Calculated properties

A substitutional lithium atom in cubic diamond (carbon) (charge state +1, 2 unpaired electrons, off-center Li) was studied in hybrid DFT (HSE06) (remark: from a small supercell, whose images affect the defect strongly; rough, as a distortion around the defect is nearly unstable), where its on-site spring constant k_min of lithium in the most compliant direction equals 2.2 eV/Å², its on-site IFC of Li (intermediate axis) equals 20.2 eV/Å² and its on-site spring constant k_max of lithium in the direction of greatest stiffness equals 20.2 eV/Å².

Interstitial lithium in monoclinic hafnia (P2_1/c, No. 14) (in the q = +1 charge state) was studied in DFT (PBEsol), where its on-site spring constant k_min of lithium in the most compliant direction equals 1.8 eV/Å², its on-site IFC of Li (intermediate axis) equals 6.9 eV/Å² and its on-site spring constant k_max of lithium in the direction of greatest stiffness equals 13.0 eV/Å².